First-principles data

Within GGA-PBEsol, HfTiNi6 (space group P-6m2, no. 187) is found to have a calculated VBM–CBM gap of 0.0 eV.
ZrTi3N4 (space group C2/m, no. 12) (+1.5% uniaxial strain along [001]) was studied in WC, where its calculated VBM–CBM gap equals 0.0 eV.